{"compound": "ilmenite-type LiTaO3", "space_group": "R-3", "system": "(0001) surface, 14.5 Å film", "method": "PBEsol", "CBM depth below vacuum [eV]": 2.36}
{"compound": "GeHg2O4", "space_group": "Fddd", "system": "sheet, 1-layer-thick film", "method": "LDA", "remark": "doubtful: it relaxed to a cell whose proportions differ from the given one's by over 8%", "CBM depth below vacuum [eV]": 4.52}
{"compound": "ordered InSe0.5S0.5", "space_group": "P-3m1", "system": "sheet, 1-layer-thick film", "method": "revPBE+D3(BJ)", "remark": "doubtful", "CBM depth below vacuum [eV]": 4.18}
{"compound": "ordered SnS0.5Se0.5", "space_group": "Amm2", "system": "sheet, N = 4 layers", "method": "LDA", "remark": "doubtful", "CBM depth below vacuum [eV]": 4.14}